The (100) surface of NiBi [Cmcm] (9.2 Å film) was studied in HSE03+SOC, where its computed electronic band gap equals 0.00 eV. Experimentally, bulk NiBi (B8_1, P63/mmc) has a band gap of 0 eV (a metal, no gap).
OsHBr6 [C2/m] was studied in LDA (remark: doubtful), where its mean atomic volume equals 22.0 A^3/atom.
Within r2SCAN, hexagonal lanthanum manganese germanide (LaMn$_{3}$Ge$_{2}$) [P6$_{3}$/mmc, No. 194] (remark: doubtful) is found to have a mean atomic volume of 19.1 A^3/atom.
Within r2SCAN, Co substituting for Ni in Ti2NiB2 [P4/mbm] (1 in 8) is found to have a DOS within ~0.4 eV of E$_{F}$ of 0.551 states/eV per atom.
beta1-Ni$_{3}$Si was studied in OFR2, where its DOS within ~0.4 eV of E$_{F}$ equals 0.619 states/eV per atom.
Bi$_{V}$ in trigonal hafnium titanium vanadium sulfide (Hf$_{2}$TiV$_{2}$S$_{10}$) [P-3m1, No. 164] (1 in 6) was studied in rVV10 (remark: doubtful: the cells may differ in a second way, such as a distortion that only some of them made, so their differences needn't come from the stated change), where its DOS within ~0.4 eV of E$_{F}$ equals 0.356 states/eV per atom, its spin polarization around the Fermi energy equals 62.46 % and its maximum site-projected spin moment equals 1.246 μB.
rhombohedral Hf$_{2}$CN [R3m, No. 160] was studied in vdW-DF3-opt1, where its DOS within ~0.4 eV of E$_{F}$ equals 0.335 states/eV per atom.
the orthorhombic Pu-Pt compound PuPt (001) surface [Cmcm, No. 63] (8.5 Å film) was studied in PBEsol, where its WF equals 3.42 eV.